DFT results

## Ta<sub>2</sub>NbIr(110) (Fm-3m)
DFT-r2SCAN results
remark: on (110), with the saddle 0.62 eV below the gas
barrier to splitting gaseous H2O in r2SCAN: 0.00 eV

## α-tantalum hemicarbide(0001)
DFT-r2SCAN results
remark: on (0001), with the saddle 0.45 eV below the gas
barrier to splitting gaseous H2O in r2SCAN: 0.00 eV

## Ti3W (P21/m), (001) surface
DFT-r2SCAN results
remark: on (001), with the saddle 0.62 eV below the gas
barrier to splitting gaseous H2O in r2SCAN: 0.00 eV

## Nb<sub>3</sub>Mo(110) (Fm-3m)
DFT-r2SCAN results
remark: on (110), with the saddle 0.46 eV below the gas
barrier to splitting gaseous H2O in r2SCAN: 0.00 eV